First-principles data

We ran r2SCAN+rVV10 with HSE06 band edges on the calcium orthostannate (010) (Pbam)/molybdenum disulfide (0001) (R3m) heterojunction and found that its VBO (Ca2SnO4 − MoS2) is -0.848 eV and its CBO (Ca2SnO4 − MoS2) is 2.22 eV.
We ran r2SCAN+rVV10 with HSE06 band edges on a titanium nitride (100) (Fm-3m) contact to BaHfN2 (001) (P4/nmm) (remark: this method failed a lab check: a barrier's change between two metals on one substrate) and found that its φ_Bn is -0.409 eV and its φ_Bp is 2.55 eV.